r2SCAN, of the electrons alone, at long wavelengths gives BaNbO2N in P4mm a refractive index n of 2.315 and a Δn of 0.038.
r2SCAN, of the electrons alone, at long wavelengths gives PbHgSeCl2 in Cmcm a refractive index n of 2.487 and a Δn of 0.265.
r2SCAN, of the electrons alone, at long wavelengths predicts that NaTaN2 in R-3m has a refractive index n of 2.784 and a Δn of 1.105.
r2SCAN, of the electrons alone, at long wavelengths gives K3Ta(O2)4 in I-42m a refractive index n of 1.613 and a Δn of 0.019.